First-principles data

| Formula | Case | Functional | Remark | Result |
|---|---|---|---|---|
| Al2O3 (amorphous, bare surface) | tricarbonyl(trimethylenemethane)ruthenium adsorbed on a full inhibitor layer of (dimethylamino)trimethylsilane (bound by SiMe3(NMe2) → SiC4H12N* + CH3*; 0.9 per nm²), supercell area of 1.11 nm² | r2SCAN+rVV10 | one patch of a glass that a learned potential made | shortest distance from the molecule's H to the surface's Al 2.85 Å; z-position of the precursor Ru relative to the top heavy atom of the undisturbed layer 0.4 Å; net Bader charge on the adsorbed molecule -0.02 e |
| amorphous SiO2 film surface with an areal OH density of 4.1/nm² | reaction O-[C10H23Si]* + HfCl4 → O-HfCl3* + [C10H23Si]Cl at a full inhibitor layer of (dimethylamino)dimethyl(octyl)silane (bound by SiMe2(nOct)(NMe2) + H* → SiC10H23* + C2H7N; 2.8 per nm²), less one molecule per cell,, supercell area of 1.45 nm² | ωB97M-V//r2SCAN+rVV10 | not checked against measurements; one patch of a glass that a learned potential made; the reference layer relaxed to a lower form; the slab has a lower form | ΔE_rxn (separated reactants → adsorbed products) -0.39 eV |
| pristine TiN(100) | MoO2Cl2 adsorbed on a full inhibitor layer of 1-octanethiol (bound by OctSH → C8H17S* + ½ H2; 5.6 per nm²), less one molecule per cell,, supercell area of 1.78 nm² | rev-vdW-DF2//r2SCAN+rVV10 | not checked against measurements; the adsorbed precursor has a lower state, perhaps behind a barrier; the reference layer relaxed to a lower form | molecular E_ads, negative for exothermic adsorption -0.39 eV |
| pristine W(110) | reaction Hf(MeCp)2Me2 → C14H19Hf* + H* (by C-H scission; Hf(MeCp)2Me2 = dimethylbis(methylcyclopentadienyl)hafnium) at a full inhibitor layer of butanethiol (bound by BuSH → C4H9S* + ½ H2; 6.1 per nm²), supercell area of 1.48 nm² | r2SCAN+rVV10 | not checked against measurements; from a constrained structure, not a true saddle; the inhibitors move aside, over an unknown barrier | saddle-point energy relative to the isolated reactants 6.47 eV; barrier height measured from the adsorbed state 6.99 eV; E_TS(inhibited) − E_TS(uninhibited), each at its best site 9.06 eV |
| pristine Cu(111) | reaction TiI4 → TiI3* + I* at a full inhibitor layer of aniline (bound by aniline → C6H6N* + ½ H2; 5.4 per nm²), less one molecule per cell,, 1.48 nm² surface unit cell, gas-phase pressure of 10 Pa | transition-state theory on rev-vdW-DF2//r2SCAN+rVV10 | not checked against measurements; with estimated vibrations | activation energy for reaction out of the adsorbed state from the Arrhenius equation at 400 °C 0.94 eV; log10 of the rate constant from the adsorbed state in s⁻¹ at 400 °C 6.1; log10 k_r (reverse reaction, k_r in s⁻¹) at 400 °C 6.5; log10 of the site-normalized forward reaction rate in s⁻¹ at 400 °C, treating the reaction as irreversible -5.1 |
| W native oxide, modeled as a-WO3 with 4.1 OH/nm² | reaction C5H13O2Si* + H2O → C5H14O3Si + H* at a full inhibitor layer of trimethoxy(propyl)silane (bound by Si(nPr)(OMe)3 + H* → SiC5H13O2* + CH4O; 2.0 per nm²), 1.46 nm² surface unit cell, gas-phase pressure of 10 Pa | transition-state theory on optB88-vdW//r2SCAN+rVV10 | r2SCAN+rVV10 missed its lab check on layers' densities and losses; one patch of a glass that a learned potential made | log10 of the net turnover frequency in s⁻¹ at 150 °C, neglecting competing reactions -8.2; log10 of the net turnover frequency in s⁻¹ at 250 °C, neglecting competing reactions -6.6; log10 of the net turnover frequency in s⁻¹ at 350 °C, neglecting competing reactions -5.5; log10 of the net turnover frequency in s⁻¹ at 450 °C, neglecting competing reactions -4.7 |
| Si(110):H with one Si–H bond per top-layer atom | GeCl4 adsorbed, supercell area of 1.25 nm² | r2SCAN+rVV10 | not checked against measurements | molecular E_ads, negative for exothermic adsorption -0.31 eV |
| pristine Ru(0001) | reaction [C4H10O3Si]H* + Hf(NMe2)4 → [C4H10O3Si]Hf(NMe2)3* + HNMe2 (Hf(NMe2)4 = tetrakis(dimethylamido)hafnium) at a full inhibitor layer of butyltrihydroxysilane (bound by Si(nBu)(OH)3 → SiC4H11O3* + ½ H2; 5.1 per nm²), less one molecule per cell,, supercell area of 1.57 nm² | optB88-vdW//r2SCAN+rVV10 | not checked against measurements; a product has no bond to the surface, and might desorb; the reference layer relaxed to a lower form | ΔE_rxn (separated reactants → adsorbed products) -0.92 eV; overall reaction energy, separated reactants to separated products -0.56 eV |
| amorphous HfO2 film surface with an areal OH density of 6.7/nm² | reaction O-H* + SiMe2(C2H4CF3)(NMe2) → O-SiMe2(C2H4CF3)* + HNMe2 (SiMe2(C2H4CF3)(NMe2) = (dimethylamino)dimethyl(3,3,3-trifluoropropyl)silane), supercell area of 1.19 nm² | HSE06-D3(BJ)//r2SCAN+rVV10 | r2SCAN+rVV10 missed its lab check on barriers; a higher saddle may lie on the way; one patch of a glass that a learned potential made | barrier height measured from the adsorbed state 0.96 eV; saddle-point energy relative to the isolated reactants -0.47 eV |
| OH-terminated amorphous TiO2 (4.1 OH per nm²) carrying O-Ru(C5H5)* formed via O-H* + RuCp2 → O-Ru(C5H5)* + CpH | H2 adsorbed, supercell area of 1.46 nm² | optB88-vdW//r2SCAN+rVV10 | not checked against measurements; includes a rearrangement of the surface; one patch of a glass that a learned potential made | molecular E_ads, negative for exothermic adsorption -0.31 eV |
| pristine TiC(100) | reaction Ru(EtCp)2 → C14H17Ru* + H* (by C-H scission; Ru(EtCp)2 = bis(ethylcyclopentadienyl)ruthenium), 1.21 nm² surface unit cell, gas-phase pressure of 10 Pa | transition-state theory on rev-vdW-DF2//r2SCAN+rVV10 | this method missed its lab check on sticking probabilities; crowded by its periodic images; the product can fall back, so it assumes a further step that takes 1 s; with estimated vibrations | log10 of the net turnover frequency in s⁻¹ at 150 °C, neglecting competing reactions -14.0; log10 of the net turnover frequency in s⁻¹ at 250 °C, neglecting competing reactions -14.0; log10 of the net turnover frequency in s⁻¹ at 350 °C, neglecting competing reactions -14.0; log10 of the net turnover frequency in s⁻¹ at 450 °C, neglecting competing reactions -14.0 |
| Mo(110)-(2×1)-O (0.5 ML, threefold hollow sites) | reaction Ru(EtCp)2 → C14H17Ru* + H* (by C-H scission, on the surface's metal atoms; Ru(EtCp)2 = bis(ethylcyclopentadienyl)ruthenium) at a full inhibitor layer of butanethiol (bound by BuSH → C4H9S* + ½ H2; 5.0 per nm²), 1.82 nm² surface unit cell, gas-phase pressure of 10 Pa | transition-state theory on r2SCAN+rVV10 | not checked against measurements; a structure isn't fully relaxed; from a constrained structure, not a true saddle; the final products' energy is unknown; with estimated vibrations | log10 of the net turnover frequency in s⁻¹ at 150 °C, neglecting competing reactions -38.9; log10 of the net turnover frequency in s⁻¹ at 250 °C, neglecting competing reactions -31.7; log10 of the net turnover frequency in s⁻¹ at 350 °C, neglecting competing reactions -26.7 |
| pristine cubic TaN(100), distorted | reaction RuCpEt(CO)2 → C9H9O2Ru* + H* (by C-H scission, with the H going to the surface's N; RuCpEt(CO)2 = dicarbonyl(cyclopentadienyl)(ethyl)ruthenium), supercell area of 1.54 nm² | r2SCAN+rVV10 | not checked against measurements; a structure isn't fully relaxed; the ideal slab's distortion is peculiar to this cell | ΔE_rxn (separated reactants → adsorbed products, surface annealed) -2.42 eV |
| Cl/Si0.5Ge0.5(100)-(2×1) (two Cl per dimer, one on each atom) | SiH3Cl adsorbed, 1.22 nm² surface unit cell, gas-phase pressure of 10 Pa | transition-state theory on rev-vdW-DF2//r2SCAN+rVV10 | not checked against measurements; one random arrangement of the alloy | common logarithm of the fraction of sites occupied by the intact molecule at equilibrium at 250 °C, disregarding reactions -9.5 |
| amorphous MoO3 with 4.1 OH per nm² (a model of molybdenum's native oxide), carrying the product of O-H* + Mo(NMe2)4 → O-Mo(NMe2)3* + HNMe2 | reaction Mo(NMe2)3* + H2 → MoH(NMe2)2* + HNMe2, 1.46 nm² surface unit cell, gas-phase pressure of 10 Pa | transition-state theory on HSE06-D3(BJ)//r2SCAN+rVV10 | not checked against measurements; a spin crossing wasn't calculated; a structure isn't fully relaxed; includes a rearrangement of the surface; its electronic state is in doubt; one patch of a glass that a learned potential made; the precursor's own reaction is doubtful | log10 of the net turnover frequency in s⁻¹ at 150 °C, neglecting competing reactions -7.3; log10 of the net turnover frequency in s⁻¹ at 250 °C, neglecting competing reactions -5.6; log10 of the net turnover frequency in s⁻¹ at 350 °C, neglecting competing reactions -4.3; log10 of the net turnover frequency in s⁻¹ at 450 °C, neglecting competing reactions -3.5 |
| hydroxylated hexagonal La2O3(0001) (10.0 OH/nm²) | reaction HfCl4 → HfCl3* + Cl* at a full inhibitor layer of butanethiol (bound by BuSH + OH* → C4H9S* + H2O; 5.8 per nm²), less one molecule per cell,, supercell area of 1.20 nm² | rev-vdW-DF2//r2SCAN+rVV10 | not checked against measurements; other bonds change too; the inhibitors move aside, over an unknown barrier; the slab has a lower form; the surface has many forms, and lower ones may exist | ΔE_rxn (separated reactants → adsorbed products) -1.17 eV |